Calculated properties

Q: What does r2SCAN give for Sr₂Zn₂SnN₄ (R-3m)?
A: The mean atomic volume is 14 Å3/atom.

Q: What does r2SCAN give for K₃Pt₄In₂ (C2/c)?
A: The mean atomic volume is 22 Å3/atom.

Task: estimate the r2SCAN+rVV10 result for RbAu₂Br₃ (Imm2).
Answer: mean atomic volume 32 Å3/atom

Task: estimate the r2SCAN result for GdMg₂Cu₃ (P4/mmm).
Answer: crystal density 6.39 g/cm³, energy relative to competing phases 115 meV per atom, cohesive energy 3.24 eV atom⁻¹ and DOS at the Fermi level 0.49 per eV per atom

Task: estimate the r2SCAN result for GdPd2Pt2 (Cmmm).
Answer: net magnetization 1.4 μ_B/atom

Q: What does PBE give for Tl₃Ag₅Te₄ (Pm)?
A: The calculated band gap is 0.4 eV.

Task: estimate the PBE against the same mixture result for KGe₃NbO₉ (P-6c2) (compare: mixture).
Answer: energy above the competing phase assemblage with the Perdew-Burke-Ernzerhof functional -40 meV per atom

Q: What does r2SCAN give for MnFeSe2 (I-42d)?
A: The maximum local moment m_max is 4.21 μB, the net magnetization is 0.12 T and the E(lowest non-FM order) − E(FM) is -184 meV per magnetic atom.

Q: What does r2SCAN+rVV10 give for santite (KB₅O₆(OH)₄·2H₂O)?
A: The net magnetization is 0.0 μ_B/atom.

Task: estimate the r2SCAN+rVV10 result for Bi₂Th₃O₇Se₂ (R-3m).
Answer: mean atomic volume 18 Å3/atom

Q: What does r2SCAN give for Ba₄CaCu₂O₆(CO₃) (Amm2)?
A: The E_form is -2.3 eV atom⁻¹.

Q: What does r2SCAN+rVV10 give for Bi₂CuO₂I₃ (P2₁/m)?
A: The mean atomic volume is 26 Å3/atom.

Q: What does r2SCAN give for Co₃Pd (P6₃/mmc)?
A: The net magnetization is 1.5 μ_B/atom.

Q: What does r2SCAN+rVV10 give for Ba₄CaO₅ (R-3m)?
A: The E_form is -2.9 eV atom⁻¹.

Task: estimate the r2SCAN+rVV10 result for Ga3IrSe3 (R3m).
Answer: E_form -0.5 eV atom⁻¹

Task: estimate the r2SCAN+U+rVV10 result for Tl₄CrMoCl₈ (P4mm).
Answer: maximum local moment m_max 3.36 μB and net magnetization 0.00 T

Q: What does PBE give for KMgFeH₇ (R3)?
A: The mean atomic volume is 10 Å3/atom.

Q: What does r2SCAN+rVV10 give for CaBiO₂I (Cmmm)?
A: The E_form is -2.0 eV atom⁻¹.

Task: estimate the r2SCAN result for Ba₃Mn₂Ni₄As₆ (I4mm).
Answer: maximum local moment m_max 4.00 μB, net magnetization 0.00 T, magnitude of the spin polarization at the Fermi level 0.0 % and E(lowest non-FM order) − E(FM) -365 meV per magnetic atom

Q: What does DD-RSH-CAM with spin-orbit coupling give for CsCdAs (P6₃/mmc)?
A: The calculated band gap is 0.6 eV.

Task: estimate the r2SCAN result for Sr₄Hg₃O₇ (R-3m).
Answer: E_form -2.0 eV atom⁻¹

Q: What does r2SCAN give for K₃MoO₃ (R-3)?
A: The calculated smallest direct gap is 0.84 eV.

Q: What does r2SCAN+D4 give for AlO(OH) (Pmn21)?
A: The net magnetization is 0.0 μ_B/atom.

Q: What does PBE give for MnTa2O6 (R3)?
A: The E_form is -2.5 eV atom⁻¹.